First-principles data

Crystal  Symmetry  Case  Theory  Remark  Result
Si(111), with one H on each top Si atom  -  reaction Si-H* + MoO2Cl2 → Si-MoO2Cl* + HCl (ligand exchange on a hydrogen-ended surface), 1.15 nm² cell  HSE06-D3(BJ)//r²SCAN+rVV10 with a CCSD(T) cluster correction  not checked against measurements  activation energy from the adsorbed state 1.48 eV; reverse reaction barrier relative to the adsorbed product state 0.94 eV; max(E_j − E_i) over all states i and later states j of the reaction path, including the desorbed state 1.48 eV
2H-WSe₂  P6₃/mmc, no. 194  Bi_Se  DD-RSH-CAM  -  nearest-neighbor Bi-W distance (charge state 0) 2.83 Å; magnitude of the Bi displacement from its lattice site for defect charge 0 0.41 Å
rutile TiO₂  P4₂/mnm, no. 136  Arᵢ, with the pure elements as reservoirs  rev-vdW-DF2 with HSE06 band edges  a lower state may be missing; not checked against measurements  defect formation energy E^f for a mid-gap Fermi level 6.23 eV; equilibrium charge state for a mid-gap Fermi level 0.00 e
CH₃O overlayer on C54 TiSi₂(131) (mixed Si/Ti termination, a < b < c)  -  1.11 nm² cell  RPBE//rev-vdW-DF2  not checked against measurements; the surface itself rearranges  average formation energy per adsorbate at a coverage of 8.1 nm⁻², relative to gas-phase CH₄, H₂O and H₂ 0.79 eV